Calculated properties

| Formula | Symmetry | Case | Functional | Mean atomic volume [Å³/atom] |
|---|---|---|---|---|
| CeTmRu | Pnma | - | DFT (r2SCAN) | 24.3 |
| Ca2MnTaO6 | P2_1/m | - | r2SCAN+U | 11.8 |
| LaFe2Ge2 | I4/mmm | - | DFT (PBEsol) | 16.7 |
| SrBi2Te4 | R-3m | - | DFT (r2SCAN) | 37.0 |
| Sc3Zn2Al | Cmmm | - | DFT (r2SCAN) | 18.8 |
| RbNa8Ag4 | I4/mmm | - | DFT (r2SCAN) | 27.8 |
| CdAsP | P4_12_12 | - | r2SCAN+rVV10 | 24.9 |
| Bi15Sc16WO48 | R3 | - | DFT (r2SCAN) | 13.6 |
| CaZn15V16O48 | P1 | - | hybrid DFT (HSE06) | 10.9 |
| ordered GaSe0.5S0.5 | Pnma | - | HSE06+D3 | 22.4 |
| Sr4ZrN4 | P-1 | - | DFT (r2SCAN) | 19.8 |
| Hf12Zr24C36N | P2/m | NM calculation | DFT (r2SCAN) | 12.8 |